Calculations on H diffusion along the Σ5 (310)[001] symmetric tilt grain boundary in fcc Ir with RPBE (remark: the same calculation in r2SCAN missed its lab check) yield a migration barrier of the interstitial H (along [001]) of 0.25 eV and a migration barrier of the interstitial H (along [1-30]) of 0.09 eV.

Calculations on H diffusion in bulk Cu with DFT-PBEsol (remark: the same calculation in r2SCAN missed its lab check) yield a migration barrier of the interstitial H of 0.40 eV.

Calculations on H diffusion along the Σ13 (431)[-111] symmetric tilt grain boundary in bcc Mo with DFT-PBEsol (remark: the same calculation in r2SCAN missed its lab check) yield a migration barrier of the interstitial H (along [-111]) of 0.24 eV and a migration barrier of the interstitial H (along [2-57]) of 0.87 eV.

Calculations on transgranular (lattice) diffusion of H in fcc Au with RPBE (remark: the same calculation in r2SCAN missed its lab check) yield a migration barrier of the interstitial H of 0.14 eV.